Simulation summary

Task: estimate the PBE0@PBE result for a 2D sheet of magnesium lead oxide MgPbO₂ (+3% in-plane biaxial strain) (remark: doubtful).
Answer: CBM depth below vacuum 1.5 eV

Task: estimate the GW (G₀W₀@PBE) result for cubic Na₃SbSe₄ (I-43m, cubic) (under biaxial strain of +2.4% in the (001) plane, other dimensions fixed).
Answer: computed energy gap 2.2 eV

Q: What does PBE give for the barium strontium lead oxide Ba₂SrPbO (P4/mmm, tetragonal) ((001) biaxial strain, ε = +1.2%) (remark: without LO-TO splitting)?
A: The highest-frequency Γ mode without LO–TO splitting is 178 cm-1.

Q: What does WC give for c-HfO₂?
A: The m_e* is 0.79 m0.

Task: estimate the SevenNet-0+D3(BJ) (machine-learned potential) result for Ga2TeSe (P-6m2) (-0.8% uniaxial strain along [11-20]).
Answer: strain energy 0.259 meV per atom and tension-positive uniaxial stress -0.386 GPa

Task: estimate the revPBE result for F2 Hf1 Mo1 N2 (P-4m2, tetragonal) (in the HfZrN₂F₂ lattice).
Answer: magnetic moment per atom 0.3 μB/atom

Task: estimate the PBE+D3 result for Se2 Si1 (I-42d, tetragonal).
Answer: computed E_g (direct) 2.470 eV

Q: What does PBE+D3(BJ) give for the titanium tin sulfide TiSn₂S₆ (P-3m1, trigonal) ((0001) biaxial strain, ε = +1.6%)?
A: The computed energy gap is 0.4 eV.